{"compound": "tetragonal Ca₂FeO₄", "space_group": "I4/mmm, no. 139", "method": "r2SCAN+U", "Drude plasma frequency [eV]": 2.57, "rms electron group velocity at EF [×10⁵ m/s]": 5.93, "interconnect figure of merit ρλ [×10⁻¹⁶ Ω m²]": 44.8, "minimum plasma energy ħω_p [eV]": 0.83, "Drude plasma energy (maximum over directions) [eV]": 3.09, "product of resistivity and electron mean free path along the most favourable axis [×10⁻¹⁶ Ω m²]": 31.1}
{"compound": "rhombohedral NpO₁₂Yb₆", "space_group": "R3̄, no. 148", "method": "r²SCAN", "magnetic moment at the Yb site [Bohr magnetons]": 0.91, "magnetic moment at the Np site [Bohr magnetons]": 1.02}
{"compound": "orthorhombic P₂Ru₃Ti", "space_group": "Pmc2₁, no. 26", "method": "r²SCAN", "Ti-3d N(EF) per eV per Ti atom": 0.31, "Ru-4d N(EF) per eV per Ru atom": 0.38, "P-3p N(EF) per eV per P atom": 0.047}
{"compound": "orthorhombic PoSeTh", "space_group": "Pnma, no. 62", "method": "r2SCAN+rVV10", "formation enthalpy [eV/atom]": -1.6}
{"compound": "monoclinic Ca₄NiZn", "space_group": "C2/c, no. 15", "method": "r²SCAN", "mass per unit volume [g/cm3]": 2.69}
{"compound": "orthorhombic titanium monoselenide", "space_group": "Pnma, no. 62", "method": "r²SCAN", "spectral reflectance R(λ) at 450 nm [%]": 37, "spectral reflectance R(λ) at 550 nm [%]": 48, "spectral reflectance R(λ) at 633 nm [%]": 47, "spectral reflectance R(λ) at 650 nm [%]": 47}
{"compound": "triclinic Sr₂CoCmO₆", "space_group": "P1̄, no. 2", "method": "HSE06", "largest absolute value of the integrated magnetization in a Cm atomic sphere [Bohr magnetons]": 5.32, "maximum magnitude of the atomic-sphere moment μ(Co) [Bohr magnetons]": 2.85, "maximum magnitude of the atomic-sphere moment μ(O) [Bohr magnetons]": 0.15}
{"compound": "Y3Mg3RhCuAu", "space_group": "P-6", "method": "r²SCAN", "4d-projected electron count per Y site in the occupied bands": 2.3, "DOS-weighted average of E − EF over occupied Y 4d states [eV]": -1.94, "4d-projected electron count per Rh site in the occupied bands": 8.6, "DOS-weighted average of E − EF over occupied Rh 4d states [eV]": -2.44, "3d-projected electron count per Cu site in the occupied bands": 9.8, "DOS-weighted average of E − EF over occupied Cu 3d states [eV]": -3.21}